Crystal & Space group & Theory & Hill-averaged shear modulus G$_{H}$ [GPa] & E$_{VRH}$ [GPa] & Isotropic Poisson ratio (VRH) & Longitudinal acoustic velocity (polycrystalline average) [km s⁻¹] & Transverse elastic wave velocity in the polycrystal [km s⁻¹] & Debye temperature from elastic constants [K] \\
\hline
PdCdP$_{4}$ & Pc, #7 & PET-MAD-S 1.6 (machine-learned potential) & 31.44 & 82.91 & 0.318 & 4.771 & 2.463 & 311.5 \\